{"compound": "La2GeP", "space_group": "Cmcm", "method": "r²SCAN+rVV10", "volume-normalised absorption cross-section of a small spherical particle in water over 400–700 nm [μm²/μm³]": 12, "volume-normalised absorption cross-section of a small spherical particle in water over 700–1350 nm [μm²/μm³]": 7.0}
{"compound": "BiInAu", "space_group": "C2/m", "method": "r²SCAN+rVV10", "R at λ = 450 nm [%]": 68, "R at λ = 550 nm [%]": 74, "R at λ = 633 nm [%]": 76, "R at λ = 650 nm [%]": 76}
{"compound": "Pt7Sr3Si2", "space_group": "R-3m", "method": "r2SCAN", "modulus of rigidity (G) [GPa]": 55.2, "Young's modulus of elasticity [GPa]": 145, "Poisson's coefficient ν": 0.31, "mass density [g/cm3]": 12.3, "modulus of hydrostatic compression [GPa]": 126, "universal elastic anisotropy index": 0.28}
{"compound": "Sc3Mg2Zr2", "space_group": "Cmmm", "method": "r2SCAN", "imaginary dielectric function ε2 (interband only) at 3 eV": 13, "imaginary dielectric function ε2 (interband only) at 5 eV": 5.9}
{"compound": "InLaBa2Te4", "space_group": "P2/m", "method": "r²SCAN+rVV10", "volume per atom [Å3/atom]": 39}
{"compound": "AuSn", "space_group": "I4/mmm", "method": "r2SCAN", "worst-axis ρ0λ [×10⁻¹⁶ Ω m²]": 9.56}
{"compound": "RaCs2Br4", "space_group": "I-42d", "method": "r²SCAN+rVV10", "mean net atomic charge of Cs from Bader analysis [e]": 0.82, "mean net atomic charge of Ra from Bader analysis [e]": 1.61, "mean net atomic charge of Br from Bader analysis [e]": -0.81}
{"compound": "CuTbS2", "space_group": "P21/c", "method": "r2SCAN", "K/G": 1.92, "vl [km/s]": 4.84, "shear sound velocity [km/s]": 2.68, "Debye-averaged speed of sound [km/s]": 2.99, "Debye characteristic temperature [K]": 335, "minimum lattice thermal conductivity [W/(m·K)]": 0.81}
{"compound": "SrPd2P2", "space_group": "P4/mmm", "method": "r2SCAN", "Re(ε) at 633 nm": 0.48, "optical dielectric constant (imaginary part, 633 nm)": 10}
{"compound": "ZrKS2F", "space_group": "P21/m", "method": "r2SCAN", "electric field gradient Vzz at K [×10²¹ V/m²]": -0.81, "K quadrupolar asymmetry parameter ηQ": 0.81, "size of the K NMR quadrupolar coupling CQ [MHz]": 1.18, "maximum potassium nuclear quadrupole resonance (NQR) frequency [MHz]": 0.653, "electric field gradient Vzz at Zr [×10²¹ V/m²]": -4.62, "Zr quadrupolar asymmetry parameter ηQ": 0.22}
{"compound": "Al2ZnAuCa", "space_group": "I4mm", "method": "r2SCAN", "average atomic basin volume of calcium from Bader analysis [Å³]": 14.2, "average atomic basin volume of gold from Bader analysis [Å³]": 34.7, "average atomic basin volume of zinc from Bader analysis [Å³]": 24.7, "average atomic basin volume of aluminum from Bader analysis [Å³]": 12.2}
{"compound": "NiCuS2", "space_group": "P-4m2", "method": "r2SCAN", "worst-axis ρ0λ [×10⁻¹⁶ Ω m²]": 42.7}